1. Tb2PdAl3 (Pmna, No. 53): PBE crystal density 7.05 g/cm^3, DOS at E_F 0.67 per eV per atom
2. Li2SiO3 (Cmc2_1, No. 36): r2SCAN+rVV10 crystal density 2.58 g/cm^3, E_hull (compound itself excluded from the hull) -45 meV per atom, cohesive energy 5.53 eV per atom [observed: density 2.52 g/cm³ (298 K)]